When Ge2BiSbTe5(010) surface (Cm) (6.2 Å thick film) is calculated with DFT-PBE, the E_surf is 0.1 J/m^2.

We ran DFT (LDA) on ordered In0.5Ga0.5As0.5Sb0.5(100) surface (Pmm2) (15.3 Å thick film) (remark: doubtful: it includes the strain energy of another functional's geometry) and found that its E_surf is 0.5 J/m^2.

When TiMoC2(11-20) surface (R-3m) (4.5 Å thick film) is calculated with DFT (LDA) (remark: doubtful: it includes the strain energy of another functional's geometry), the E_surf is 3.5 J/m^2.

We ran EAM (force field) on the (11-20) surface of CoFe (P-6m2) (6.1 Å film) and found that its E_surf is 2.0 J/m^2.

We ran SevenNet-l3i5 (machine-learned potential) on HfSnO4(010) surface (Pnc2) (7.3 Å thick film) and found that its E_surf is 1.7 J/m^2.

We ran DFT-PBE on rock-salt LaSb(001) surface (16.1 Å thick film) and found that its E_surf is 0.5 J/m^2.

We ran DFT (LDA) on Pd5Cu2(100) surface (C2/m) (16.4 Å thick film) and found that its E_surf is 2.2 J/m^2.

When body-centered cubic Nb(001) surface (6.6 Å thick film) is calculated with SevenNet-0 (machine-learned potential), the E_surf is 2.6 J/m^2. In the lab, Nb (Im-3m) shows a mean surface energy of 2.1 J/m² (high temperature, near melting point).